Q: What does r²SCAN give for Ta6FeNi2 (I4/mcm)?
A: The ΔE_f is -0.17 eV/atom.

Q: What does r²SCAN give for the potassium manganese aluminum arsenide KMnAlAs2 (I-4m2)?
A: The ΔE_f is -0.68 eV/atom.

Task: estimate the r²SCAN result for Li7AlO2(PO4)2 (P21).
Answer: ΔE_f -2.58 eV/atom

Q: What does GGA-PBE give for plumbic chloride (P-6m2)?
A: The ΔE_f is -0.67 eV/atom.

Task: estimate the r²SCAN result for Sr3Zr2O7 (I4/mmm).
Answer: ΔE_f -3.46 eV/atom

Task: estimate the r²SCAN result for the calcium gadolinium niobium nitride Ca3Gd2Nb5N10 (R-3m).
Answer: ΔE_f -1.42 eV/atom

Task: estimate the GGA-PBE result for the lithium antimonide Li6Sb (Immm).
Answer: ΔE_f -0.26 eV/atom

Q: What does r²SCAN give for the rubidium lithium yttrium fluoride Rb2LiYF6 (Fm-3m)?
A: The ΔE_f is -3.60 eV/atom.

Q: What does r²SCAN give for AlVO4 (I-4)?
A: The ΔE_f is -2.82 eV/atom.

Task: estimate the PBE+U result for the copper nickel oxide Cu2Ni3O5 (C2/m).
Answer: ΔE_f -0.98 eV/atom

Task: estimate the r²SCAN result for the aluminum zirconium fluoride AlZrF6 (P-1).
Answer: ΔE_f -3.73 eV/atom

Task: estimate the r²SCAN+U result for Li2NiMnTi2O8 (C2/m).
Answer: ΔE_f -2.51 eV/atom